We ran PBE on ordered Ge₀.₂₅Si₀.₇₅O₂ (space group P2/m, monoclinic) and found that its lattice parameter a is 4.291 Å, its b-axis length is 2.747 Å, its lattice parameter c is 8.607 Å and its lattice parameter β (conventional cell) is 90.29 °.
We ran PBEsol on the (010) surface plane of Co₂AgCu (space group Cm, monoclinic) (7.7 Å thick film) and found that its workfunction is 4.40 eV.
We ran PBEsol on MgLuYAl (space group F-43m) and found that its minimum optical phonon frequency ω_min at the Γ point (imaginary modes negative) is 130.8 cm⁻¹.
When a neutral V_O center (2-fold site) in CuTaO₃ (space group Cmcm, orthorhombic) (30-atom supercell) is calculated with PBE, the mean radial displacement of the defect's first coordination shell (positive outward) is 0.125 Å and the greatest distance moved by any host atom is 0.366 Å.